V₄NbTa (F4̄3m) | HSE06 | average DOS within approximately ±0.2 eV of the Fermi level 1.319 states/eV per atom
BaSrCuAg (F-43m), on the lattice of BaSrPdAg | WC | average DOS within approximately ±0.2 eV of the Fermi level 0.718 states/eV per atom | Fermi-surface average of v_F 5.047 10⁵ m/s
PtTiS₂Se₂ (P3̄m1) | LDA | average DOS within approximately ±0.2 eV of the Fermi level 0.256 states/eV per atom | VRH shear modulus G 42.42 GPa | E_VRH 103.6 GPa | C11 175.3 GPa | C12 51.26 GPa | C13 30.71 GPa
SnAgCuY₂ (Amm2), at 6 GPa | PBEsol | average DOS within approximately ±0.2 eV of the Fermi level 0.696 states/eV per atom
RhBa₂ (P3̄m1) | r2SCAN | average DOS within approximately ±0.2 eV of the Fermi level 0.678 states/eV per atom | Fermi-surface average of v_F 4.394 10⁵ m/s | Drude plasma energy ħω_p averaged over directions 2.897 eV | Drude ħω_p (ab-plane component) 2.815 eV | ω_p ∥ c 3.054 eV | direction-averaged ρλ 26.34 10⁻¹⁶ Ω m²
Cu₃Mg₂S₄Te (R3m), -1.5% uniaxial strain along [0001] | HSE06 | average DOS within approximately ±0.2 eV of the Fermi level 0.523 states/eV per atom | strain energy E_s 1.173 meV atom⁻¹ | applied uniaxial stress (σ > 0 for tension) -1.029 GPa
NiCo₃Rh₂ (C2/m), +2% uniaxial strain along [001] | PBEsol+SOC | average DOS within approximately ±0.2 eV of the Fermi level 1.397 states/eV per atom | highest spin magnetic moment among all atomic sites 1.820 μ_B | max. abs. orbital moment on a single atom 0.083 μ_B
PtPdBa₂Ge₆ (Amm2) | HSE06 | average DOS within approximately ±0.2 eV of the Fermi level 0.305 states/eV per atom